Computed values

MgSb2 (P2_1/m, No. 11)
functional: DFT-PBE
remark: doubtful: it includes the strain energy of another functional's geometry
formation energy per atom: -0.07 eV atom⁻¹

Co2PF (R-3m)
functional: DFT-PBEsol
formation energy per atom: -0.61 eV atom⁻¹

GaAl6 (C2/m)
functional: DFT-PBEsol
formation energy per atom: 0.00 eV atom⁻¹

AgZn2InSe4 (Cm, No. 8)
functional: DFT-PBE
formation energy per atom: -0.53 eV atom⁻¹

ErNdFeAs2 (C2/m, No. 12)
functional: DFT-PBE
formation energy per atom: -0.88 eV atom⁻¹

Ga5AsSb4 (I-4, No. 82)
functional: r²SCAN+D3(BJ)
remark: doubtful: it includes the strain energy of another functional's geometry
formation energy per atom: -0.26 eV atom⁻¹

ZnCu3S4 (P4mm, No. 99)
functional: PET-OMat-S (machine-learned potential)
remark: doubtful: it includes the strain energy of another functional's geometry
formation energy per atom: -0.01 eV atom⁻¹

InBNAs (P3m1)
functional: rev-vdW-DF2
formation energy per atom: 0.39 eV atom⁻¹

InGaAsSb (I-4m2, No. 119)
functional: DFT-PBE
formation energy per atom: -0.17 eV atom⁻¹

Ge2ZrTiO6 (P4/mmm, No. 123)
functional: WC
remark: doubtful: it includes the strain energy of another functional's geometry
formation energy per atom: -2.06 eV atom⁻¹

BiNbO4 (Cmmm, No. 65)
functional: DFT-PBE
remark: doubtful: it includes the strain energy of another functional's geometry
formation energy per atom: -1.90 eV atom⁻¹

ZrS2 (P21/c)
functional: DFT (LDA)
remark: doubtful: it includes the strain energy of another functional's geometry
formation energy per atom: -1.71 eV atom⁻¹
measured: ZrS2 (P-3m1): formation enthalpy = -135.3 kcal/mol (298 K)